cubic AlB3As4 (space group P-43m) was studied in PBEsol, where its formation energy referenced to the F-43m phases of BAs and AlAs equals 213.6 meV/atom.